First-principles data

Compound  Space group  Theory  Rigidity modulus [GPa]  Modulus of elasticity in tension [GPa]
orthorhombic SiP  #36  r²SCAN+rVV10  25  61
SrNaAs₃O₉  #2  r²SCAN+rVV10  24  62
MnZnCdTe₃  #44  r²SCAN+rVV10  16  42
As₂TeSe₂  #14  r2SCAN  10  24
MnCd₄S₅  #160  r2SCAN  17  47
NiCoSi  #62  r2SCAN  95  247
SrPbMnS4  Fdd2  r²SCAN+rVV10  19  48
V₂TiO₇  #205  r²SCAN+U  38  96
Sn₂Zn₂Sb₃P  #5  r²SCAN+rVV10  30  77
MoTaCa₂O₆  #14  r²SCAN+U  89  228
Al2VS4  P-3m1  r²SCAN+rVV10  24  60
BiCo₅Y₁₂  #71  r2SCAN  31  79